Computed values

At the a learned potential, quasi-harmonic to first order, on a structure that the potential relaxed and DFT didn't level, Al$_4$B$_6$O$_{15}$ (R3) shows a mean linear thermal expansion at 300 K by a learned potential of 3.8 10⁻⁶/K, a mean linear thermal expansion from 300 to 1000 K by a learned potential of 5.5 10⁻⁶/K, a mean Grüneisen parameter at 300 K by a learned potential of 0.51, a thermal pressure coefficient at 300 K by a learned potential of 1.17 MPa/K, a thermal expansion along a at 300 K by a learned potential of 5.6 10⁻⁶/K and a thermal expansion along b at 300 K by a learned potential of 5.6 10⁻⁶/K.

According to a learned potential, quasi-harmonic to first order, on a structure that the potential relaxed and DFT didn't, Gd$_3$Co$_8$ (Im$\bar{3}$m) has a mean linear thermal expansion at 300 K by a learned potential of 10.9 10⁻⁶/K, a mean linear thermal expansion from 300 to 1000 K by a learned potential of 11.3 10⁻⁶/K, a mean Grüneisen parameter at 300 K by a learned potential of 1.41, a thermal pressure coefficient at 300 K by a learned potential of 3.61 MPa/K, a thermal expansion along a at 300 K by a learned potential of 10.9 10⁻⁶/K and a thermal expansion along b at 300 K by a learned potential of 10.9 10⁻⁶/K.